Computed values

Compound; Symmetry; System; Method; Remark; net magnetic moment μ [μB/atom]
CoMoTa; P3m1, No. 156; -; AM05; -; 0.6
FMn7NaO7; P3m1, No. 156; -1.6% uniaxial strain along [0001]; GGA-PBE; not the ground state; 2.2
SnGeRhVTe6; -; sheet, +4.8% biaxial strain in its plane; PBEsol+U; -; 0.2
AgLuPrZn; P4mm, No. 99; on the lattice of PrScAgZn; WC; doubtful; 0.6